Calculated properties

According to r2SCAN, Ge_In (site 1 of 2) in CsInBr3 (R-3, rhombohedral) (1/6 substitution) (remark: doubtful: the moment doesn't fit the electron count, so bands are partly filled on this k-mesh) has a net spin moment of the cell of 0.556 μB and a largest spin moment on one atom of 0.071 μB.
At the TASK level, Co_Cu in Na5CuO2S (P4/mmm, tetragonal) (1/4 substitution) shows a net spin moment of the cell of 1.991 μB and a largest spin moment on one atom of 1.983 μB.